Q: What does r2SCAN+rVV10 give for a C atom (in C5HCuF6O2; bonded to H and 2 C) of the adsorbed product of the step Si-H* + Cu(hfac)2 → Si-Cu(hfac)* + Hhfac on H-terminated Si(100)-(2×1) (one H per dimer atom) (adsorbed at an areal density of 0.85/nm²) (remark: the product may have lower forms)?
A: The C-H bond distance is 1.08 Å, the shortest C–C bond length is 1.39 Å, the max. C-C bond distance is 1.40 Å and the height above the topmost non-hydrogen atom of the adsorbate-free surface is 4.2 Å.

Task: estimate the ωB97X-D3(BJ) result for the protonolysis reaction CrO₂Cl₂(g) + CH₃OH(g) → CrO₂(CH₃O)Cl(g) + HCl(g).
Answer: activation entropy at 298 K and 1 bar relative to the separated reactants on the singlet surface -157.1 J/(mol K) and ΔE_ZPE (singlet TS minus separated reactants) -8.8 kJ/mol

Q: What does HSE06 ΔSCF on r2SCAN geometries give for P on Te's site next to a vacancy of Te in zinc-blende CdTe (F-43m) (charge +1, atom: Te with 4 Cd at 2.76 to 2.88 Å, 4.7 Å from the defect) (remark: such values missed their lab check, which had only other elements)?
A: The Te 3d core-level binding energy shift from the defect-free crystal is 0.43 eV.

Q: What does BEEF-vdW on rescaled rev-vdW-DF2 geometries give for H penetration into RuAl(110) (Al/Ru termination) (θ_H = 10.5 nm⁻² (8 atoms/cell), least-bound atom, IS: lowest subsurface minimum at depth ≤ 2.15 Å, FS: lowest minimum at depth 2.15–4.3 Å, rest of the adlayer still adsorbed) (remark: not checked against measurements)?
A: The overall activation barrier Ea (not ZPE-corrected) is 0.12 eV.

Q: What does DFT-r2SCAN give for substitutional Na on the Ga site (Na_{Ga}) in β-gallium sesquioxide (at the Ga site with 6 O neighbors (average distance 2.00 Å), spin moment 2 μB in the +2 charge state and 1 μB in the +1 charge state) (remark: one charge would lose its carrier to a band; from an extrapolated curve; such barriers missed their lab check, and real ones can be far lower)?
A: The classical electron capture barrier at charge +2 from the configuration coordinate diagram is 1.62 eV.

Task: estimate the DFT-HSE06 result for N on O's site next to Ti on In's site in bixbyite In2O3 (Ia-3) (charge +3, spin 1/2, on the In site with 6 O at a mean 2.19 Å, about C1 symmetry, nucleus: Ti with 5 O at 1.94 to 2.00 Å and 1 N at 1.97 Å, part of the defect, 1.97 Å from the atom with the most spin) (remark: transition-metal guests' couplings missed their lab check).
Answer: ⁴⁷Ti hyperfine matrix eigenvalue with the smallest absolute value 2.76 MHz, principal titanium-47 hyperfine parameter of intermediate magnitude 3.44 MHz, largest-magnitude principal value of the ⁴⁷Ti hyperfine tensor 4.20 MHz and a_iso^core(⁴⁷Ti) -1.73 MHz

Task: estimate the r2SCAN+rVV10 result for the etch step (*NH)2(*O)SiF + HF(g) + NH3(g) → (*NH)(*O)SiF2···*NH2 + NH3(g) (HF adding across the Si-N back bond, with NH3 as the proton's relay; NH in place of two of the site's O neighbours) on α-cristobalite SiO2(101) with 4.9 single silanols per nm² (1.63 nm² cell) (remark: this method missed its lab check on barriers; a higher saddle may lie on the way; the saddle covers only a later part of the step; the saddle covers only part of the step).
Answer: backward barrier from the adsorbed product state 0.18 eV

Q: What does r2SCAN+rVV10 give for a free-standing (-111) film of 6 cation layers cut from monoclinic (P21/c) ZrO2 (with 2 H2O taken up on each face, doped with 1 Ge for Zr per 44 Å² cell, dopants in the outermost cation layer) (remark: not checked against measurements; sensitive to the arrangement of H; the k-mesh can miss a band edge)?
A: The ionization energy of the surface near the dopants is 6.19 eV, the E_vac − E_VBM at the far surface is 6.62 eV, the electron affinity of the surface near the dopants is 1.94 eV, the depth of the conduction band minimum below the vacuum level of the far face is 2.36 eV and the theoretical electronic band gap (counting any surface states) is 4.26 eV.

Task: estimate the r2SCAN ΔSCF on HSE06 geometries result for a Si atom (bonded to 1 H at 1.50 Å and 3 Si at 2.32 to 2.36 Å; 4.6 Å from the defect's centre; 0.9 Å into the Si from the interface) at interstitial H (charge +1; 1.3 Å into the Si from the interface) in a stack of Si₄O₅N₂-on-silicon system with (001) substrate orientation (remark: atoms' shifts narrowly missed their lab check; one small model of the interface; the frozen core made Si's shifts 12% too large in test molecules).
Answer: Si 2p BE shift vs. the same atom without the defect 0.30 eV

Q: What does r2SCAN+rVV10 give for an isolated Pd adatom on the bare ZrN(100) surface (remark: this method missed its lab check on metal adatoms; the program warned about an electronic state)?
A: The adsorption energy relative to the free atom (negative = bound) is -3.478 eV.

Q: What does r2SCAN on HSE06 geometries give for Cr on Hf's site in HfZrO4 (Pc) (polar orthorhombic phase, Hf and Zr in alternate (001) planes, charge +1, spin 1/2, about C1 symmetry, nucleus: O with 2 Zr at 2.12 to 2.39 Å, 1 Cr at 2.13 Å and 1 Hf at 2.26 Å, 2.13 Å from the atom with the most spin) (remark: may be spin-contaminated; in a test radical the isotropic part was over 25% off the all-electron value)?
A: The isotropic part of the ¹⁷O hyperfine tensor is -0.22 MHz and the anisotropic part b of the ¹⁷O hyperfine interaction (A∥ = a_iso + 2b) is 1.86 MHz.

Q: What does PBEsol on rescaled r2SCAN geometries give for an extra N atom in amorphous TiN (mean over cells, without zero-point energy) (remark: not checked against measurements; a most stable site has a host atom moved to another place, and a lower one may have been missed; a learned potential made the glass)?
A: The E_sol (most stable site, per atom, vs. N₂ gas) is -2.22 eV.

Task: estimate the HSE06 on r2SCAN geometries result for an O atom (bonded to 2 In and 1 Ga at 1.98 to 2.12 Å) in amorphous In-Ga oxide (In:Ga = 1:5) (defect-free, quenched sample 7) (remark: such values missed their lab check; a learned potential made the glass).
Answer: electric quadrupole coupling constant C_Q of the O-17 nucleus 4.47 MHz

Task: estimate the DFT (LDA) result for perovskite SrZrO₃ with 1 V_Zr + 2 V_O per 8 f.u. (most favorable arrangement found, cell and ions relaxed, space group P1, pseudo-cubic axes with a ≤ b ≤ c, monodomain fixed-strain response at 0 K) (remark: the same calculation in r2SCAN+rVV10 missed its lab check; the perovskite cell is partly reconstructed).
Answer: ⟨εs⟩ 19.7, static κ along the a axis 16.5, static permittivity in the b direction 20.5 and εc(0) 22.2

Q: What does RPBE on r2SCAN+rVV10 geometries give for a tetragonal P4mm PbZr₀.₅Ti₀.₅O₃(001) ferroelectric capacitor with Au(001) electrodes under short-circuit boundary conditions (16 cation planes thick, ending in (Zr,Ti)O2 below and PbO above, ordered alloy, fcc Au strained to fit the film, abrupt single-domain model, at the top electrode) (remark: the same calculation in r2SCAN+rVV10 missed its lab check; sensitive to the k-mesh; includes any change in the interface's bonding)?
A: The Φn(P away from electrode) − Φn(P toward electrode) is 1.39 eV.

Q: What does HSE06 on r2SCAN geometries give for an O atom (bonded to 3 Ga; 2.78 Å from the defect) at an O vacancy holding one H (charge +1; as H on metal; the missing O was bonded to 3 Ga; nearest metals Ga at 1.7 Å, Ga at 1.8 Å, Ga at 2.6 Å, Ga at 3.3 Å and Ga at 3.4 Å) in amorphous oxide of Ga and Zn in the atomic ratio 5:1 (remark: such values missed their lab check; a learned potential made the glass; includes a lasting rearrangement of the glass)?
A: The electric quadrupole coupling constant C_Q of the O-17 nucleus is 6.22 MHz.

Task: estimate the DFT-r2SCAN result for interstitial H in a non-crystalline In-Hf-Zn mixed oxide (In:Hf:Zn = 3:1:2 by moles of metal) (q = -1, O–H group with O–Zn = 2.09 Å, O–In = 2.16, 2.19 Å, H···O = 1.58 Å to the next O) (remark: a learned potential made the glass; this method's wavenumbers just missed their lab check).
Answer: harmonic O-H stretching frequency 2986 1/cm, length of the O–H bond 0.998 Å and QTAIM charge of H 0.62 e

Q: What does r2SCAN ΔSCF on r2SCAN+rVV10 geometries give for an F atom (in F3Ti; bonded to Ti; one of 3 alike) of the adsorbed product of the step N-H* + TiF4 → N-TiF3* + HF on fully NH-covered TiN(111), with NH on the N sites that continue the bulk lattice (adsorbed at an areal density of 1.08/nm²) (remark: its lab check passed, but had no case like this; an idealized termination; the product may have lower forms)?
A: The binding energy of the F 1s photoemission line (zero at the Fermi level, calibrated using one measured line) is 685.38 eV.

Q: What does DFT-r2SCAN give for niobium at the coincidence interface joining Ru(0001) to β-Si₃N₄(0001) (Ru replaced by a solute atom 0.9 Å from the interface, coverage one solute per 1.58 nm², 25 and 3 surface cells matched, relative rotation 30°, Si₃N₄ strained 2.6% and 2.6%) (remark: not checked against measurements; an idealized interface, with no sites tried inside the Si3N4)?
A: The E_seg relative to a substitutional site in bulk Ru (negative if bound) is -1.00 eV.

Q: What does rev-vdW-DF2//r2SCAN+rVV10 give for hydroxylated rutile SnO₂(110) with 4.7 terminal and 4.7 bridging OH per nm², 2.3 OH per nm² of which were then replaced by Br (1.29 nm^2 surface supercell) (remark: sensitive to the slab's thickness)?
A: The shift of the vacuum level from the unmodified surface, relative to the potential deep in the slab is 0.43 eV.

Q: What does RPBE on r2SCAN geometries give for substitutional Ti on the Nb site (Ti_{Nb}) in Nb₄N₃ (I4/mmm) (lowest-energy inequivalent site, rich limits bounded by the elemental phases or spontaneous vacancy formation, competing compounds not considered) (remark: not checked against measurements)?
A: The heat of solution of bulk titanium at the Nb-rich limit is -1.20 eV and the heat of solution of bulk titanium at the N-rich limit is -2.57 eV.

Q: What does RPBE on rescaled rev-vdW-DF2 geometries give for interstitial fluorine just below the Al/Ni-terminated (110) surface of NiAl (weakest-bound F at 5.7 atoms/nm² (4/cell), most stable site at 2.15–4.3 Å depth, others still adsorbed) (remark: the same calculation in rev-vdW-DF2 missed its lab check on pure metals; metastable, as a structure with a displaced host atom lies over 1 eV lower)?
A: The energy difference ΔE with respect to F at the surface adsorption site is 3.23 eV.

Task: estimate the PBEsol with a finer k-mesh on r2SCAN+rVV10 geometries result for a wurtzite-type AlN(0001) capacitor with Ti-terminated TiN(111) electrodes at zero bias (8 cation planes thick, rock-salt TiN strained to fit the film, abrupt single-domain model, with 1/3 N removed for each outermost cation at its top interface) (remark: not checked against measurements).
Answer: areal energy difference ΔE/A (polarised up minus polarised down) 0.14 J/m2

Q: What does DFT-r2SCAN give for a Mg–Si defect pair (Mg_{Si}–Si_{N}) in β-trisilicon tetranitride (charge -1, C1 symmetry, local vibrational mode: the 3rd highest of 6, mostly of atoms other than the defect's Mg) (remark: the structure may be metastable in r2SCAN; may lie within the host's longitudinal optical band)?
A: The harmonic vibrational frequency is 1182 1/cm and the harmonic wavenumber after ¹⁴N → ¹⁵N isotope substitution at an N site 1.92 Å from the defect Mg atom is 1156 1/cm.

Task: estimate the r2SCAN+rVV10 result for TiO₂-terminated tetragonal SrTiO₃ (001), bare before modification, with 5.0 O/nm² substituted by 2 Cl each (1.21 nm^2 surface supercell) (remark: a rebuilt layer, which a real surface needn't reach).
Answer: shift of the vacuum level from the unmodified surface, relative to the potential deep in the slab 0.88 eV

Task: estimate the DFT-r2SCAN result for substitutional Os on the Ti site (Os_{Ti}) in rutile titanium(IV) oxide (M_tot = 3 μ_B at q = +1, M_tot = 2 μ_B at q = 0) (remark: depends on the cell's size; the host also self-traps holes; from an extrapolated curve; such barriers missed their lab check, and real ones can be far lower).
Answer: Eb (Marcus), hole capture, q = 0 0.28 eV

Task: estimate the PBE0-D3(BJ)//ωB97X-D3(BJ) result for the gas-phase ion-pair formation e⁻ + Sc(OEt)3 → Sc(OEt)2⁺ + OEt⁻ + e⁻ (remark: not checked against measurements).
Answer: thermochemical threshold at 0 K 8.78 eV

Q: What does DFT-HSE06 give for a N–S defect pair (N_{O}–S_{O}) in monoclinic hafnium(IV) oxide (charge 0, spin 1/2, on the O site with 4 Hf at a mean 2.20 Å and the O site with 3 Hf at a mean 2.08 Å, about C1 symmetry, nucleus: O with 3 Hf at 2.02 to 2.23 Å, 4.86 Å from the atom with the most spin) (remark: this charge is never the stable one)?
A: The site-projected net spin of p character (PAW sphere) is 0.021 electrons.

Q: What does DFT-r2SCAN give for an Al–Be defect pair (Al_{Ga}–Beᵢ) in wurtzite gallium mononitride (charge +2, Cs symmetry, local vibrational mode: the 9th highest of 10 found about its light atoms, in a phonon gap) (remark: further local modes may be missing)?
A: The mode KE fraction on one Ga (2.59 Å from defect Be) is 0.03, the fraction of the mode's kinetic energy on one N atom 1.68 Å from the defect Be atom is 0.03 and the lower of the kinetic energy distribution (KED) fractions for the 2 gallium atoms 2.26 Å from the defect's beryllium is 0.02.

Q: What does r2SCAN+rVV10 give for the etch step *TiI + *I → TiI2(g) (the Ti is an adatom, and takes I from the terrace) on Ti(0001) with a terrace I density of 3.4 per nm² (1.19 nm^2 surface supercell) (remark: not checked against measurements; r2SCAN+rVV10's magnetism here may be an artefact; the open-shell product is less sure; the saddle may be that of another motion)?
A: The overall barrier height with desorption, max(Ej − Ei) for state j after state i is 5.00 eV.

Q: What does ωB97M-V/C-PCM//B3LYP-D4 with no outer waters and a literature proton hydration energy give for the [CeF₃(H₂O)₅]⁺ + e⁻ ⇌ [CeF₃(H₂O)₄] + H₂O couple in water (remark: the same calculation in ωB97M-V/SMD missed its lab check)?
A: The standard electrode potential vs SHE is 1.14 V.

Task: estimate the DFT-r2SCAN result for the interstitial-interstitial B–H complex in Ru (elemental ruthenium) (P6₃/mmc) (supercell of 96 sites, d(B–H) = 2.33 Å, 3 host neighbors in common, CN(B–Ru) = 6, CN(H–Ru) = 6) (remark: not checked against measurements).
Answer: binding energy Eb (positive values indicate an attractive interaction) -0.083 eV